First-principles data

half-Heusler BiPdSc, temperature: 300, bands: hse06, carriers: holes, doping: 19
functional: strained cells' stresses (r2SCAN)
longitudinal elastic constant supplied to AMSET: 152 GPa

monoclinic Sn₂PbGeTe₄ (space group Cm)
functional: strained cells' stresses (r2SCAN+rVV10)
longitudinal elastic constant supplied to AMSET: 66 GPa

monoclinic BiSbSe₃S (space group Cm), temperature: 600, bands: hse06, carriers: electrons, doping: 19
functional: strained cells' stresses (r2SCAN+rVV10)
longitudinal elastic constant supplied to AMSET: 52 GPa

TlW3Re3Se8 (space group R3), temperature: 900, bands: hse06, carriers: electrons, doping: 19
functional: strained cells' stresses (r2SCAN)
longitudinal elastic constant supplied to AMSET: 104 GPa